Simulation summary

HSE06 ΔSCF on r2SCAN geometries predicts that an O atom (neighbours Zn at 1.80 Å (which has 3 O), In at 2.07 Å (6 O), In at 2.14 Å (6 O)) in amorphous In-Ga-Zn-O (In:Ga:Zn = 4:2:3) (quenched structure 1, no defects) (remark: not checked against measurements; a learned potential made the glass) has a core-level O 1s binding-energy shift (relative to its element's mean in the defect-free film) of 0.16 eV. PBEsol ΔSCF on r2SCAN+rVV10 geometries predicts that an O atom (bonded to C and Si) of intact adsorbed Si(OEt)4 on bare RuAl(110) (coverage 1.00 per nm²) (remark: not checked against measurements; at best metastable, as a reacted form is lower) has a core-level O 1s binding-energy shift (relative to O bonded to C and Si in gaseous Si(OEt)4, after adding the adsorbate-free surface's work function) of -1.03 eV. r2SCAN ΔSCF predicts that an O atom (neighbours Ga at 1.89 Å (which has 4 O), Ga at 1.94 Å (4 O), Zn at 2.03 Å (4 O), Zn at 2.10 Å (5 O)) in low-density amorphous structure of InGaZnO4 at 5.24 grams per cubic centimetre (quenched structure 2, no defects) (remark: not checked against measurements; a learned potential made the glass) has a core-level O 1s binding-energy shift (relative to its element's mean in the defect-free film) of 0.79 eV. HSE06 ΔSCF on r2SCAN geometries predicts that an O atom (of a hydroxyl; neighbours Zn at 1.95 Å (which has 4 O), Zn at 2.13 Å (4 O), In at 2.22 Å (6 O); H at 0.996 Å; 1.0 Å from the defect) at interstitial H (charge -1; as a hydroxyl; nearest metals Zn at 2.3 Å, Zn at 2.4 Å, In at 2.5 Å, Ga at 2.6 Å and Ga at 2.8 Å) in amorphous In-Ga-Zn oxide (In:Ga:Zn = 1:1:2) (remark: a learned potential made the glass; it may ionize in a larger cell; metals trap two of the electrons, and in HSE06 such forms are almost never as stable as charge +1; without the cell's charged background, about 0.2 eV higher per unit of positive charge) has a core-level O 1s binding-energy shift (relative to its element's mean in the defect-free film) of 0.68 eV. r2SCAN ΔSCF gives Pb on Al's site in α-Al2O3 in R-3c (charge -1, atom: O with 3 Al at 1.78 to 1.89 Å, 1 Pb at 2.19 Å and 1 O at 2.28 Å, 2.2 Å from the defect) (remark: such values missed their lab check) a core-level O 1s binding-energy shift (relative to the perfect crystal) of -1.40 eV, an initial-state part of the O 1s shift (relative to the perfect crystal) of -1.16 eV and a final-state (screening) part of the O 1s shift (relative to the perfect crystal) of -0.24 eV. LAK ΔSCF on r2SCAN geometries gives an O atom (neighbours Zn at 1.90 Å (which has 3 O), Zn at 1.92 Å (3 O), Zn at 1.97 Å (4 O), Zn at 2.08 Å (4 O); 2.61 Å from the defect) at an O vacancy (charge +2; the missing O was bonded to 1 Ga and 3 Zn; nearest metals Zn at 2.3 Å, Zn at 2.4 Å, Ga at 2.7 Å, Zn at 2.7 Å and Zn at 3.2 Å) in gallium zinc oxide (amorphous, 1 Ga per 5 Zn) (remark: not checked against measurements; a learned potential made the glass; without the cell's charged background, about 0.2 eV higher per unit of positive charge) a core-level O 1s binding-energy shift (relative to its element's mean in the defect-free film) of 1.29 eV. HSE06 ΔSCF predicts that an O atom (bonded to 1 Ga at 1.84 Å and 2 In at 2.04 to 2.15 Å; 0.6 Å into the amorphous InGaZnO4 from the interface) in a stack of a-SiO2 on a-InGaZnO4 (model 2) (remark: atoms' shifts narrowly missed their lab check; one small model of the interface) has a core-level O 1s binding-energy shift (relative to the mean line inside the amorphous InGaZnO4) of 0.06 eV. LAK ΔSCF on r2SCAN geometries predicts that an O atom (neighbours Zn at 2.01 Å (which has 4 O), Zn at 2.03 Å (5 O), In at 2.05 Å (4 O), In at 2.25 Å (4 O); 2.44 Å from the defect) at an O vacancy (charge 0; the missing O was bonded to 4 In; nearest metals In at 1.7 Å, In at 1.8 Å, In at 2.5 Å, Zn at 2.9 Å and In at 2.9 Å) in indium zinc oxide (amorphous, 1 In per 2 Zn) (remark: not checked against measurements; a learned potential made the glass; includes a lasting rearrangement of the glass) has a core-level O 1s binding-energy shift (relative to its element's mean in the defect-free film) of 0.09 eV. RPBE ΔSCF on r2SCAN+rVV10 geometries gives an O atom (bonded to C and Si, and to Mo of the surface) of intact adsorbed SiMe3(OMe) on clean (110) surface of molybdenum (surface coverage 0.89 nm⁻²) (remark: not checked against measurements) a core-level O 1s binding-energy shift (relative to O bonded to C and Si in gaseous SiMe3(OMe), after adding the adsorbate-free surface's work function) of -0.07 eV. r2SCAN ΔSCF on r2SCAN+rVV10 geometries gives an O atom (in C4H10AlO; bonded to C and Al, and to Si of the surface) of reacted AlMe2(OiPr) (split into C4H10AlO (on Si) and CH3 (on Si)) on unpassivated silicon (100) in the p(2×2) tilted-dimer structure (surface coverage 0.85 nm⁻²) (remark: not checked against measurements; other products may be lower) a core-level O 1s binding-energy shift (relative to O bonded to C and Al in gaseous AlMe2(OiPr)) of 1.39 eV, an initial-state part of the O 1s shift (relative to O bonded to C and Al in gaseous AlMe2(OiPr)) of 3.56 eV and a final-state (screening) part of the O 1s shift (relative to O bonded to C and Al in gaseous AlMe2(OiPr)) of -2.17 eV. r2SCAN ΔSCF gives a defect pair of an interstitial H atom and substitutional C on the O site in low quartz (SiO2) (charge -1, atom: O with 2 Si at 1.59 to 1.66 Å, 2.9 Å from the defect) (remark: such values missed their lab check) a core-level O 1s binding-energy shift (relative to the perfect crystal) of -1.61 eV, an initial-state part of the O 1s shift (relative to the perfect crystal) of -1.46 eV and a final-state (screening) part of the O 1s shift (relative to the perfect crystal) of -0.15 eV. r2SCAN ΔSCF on HSE06 geometries predicts that an O atom (bonded to 3 Al at 1.79 to 1.86 Å; 1.2 Å into the amorphous Al2O3 from the interface) in a stack of Al2O3 on InGa3Zn2O8 (both amorphous) (remark: atoms' shifts narrowly missed their lab check; one small model of the interface; includes this model's interface dipole) has a core-level O 1s binding-energy shift (relative to the mean line inside the amorphous InGa3Zn2O8) of 0.51 eV.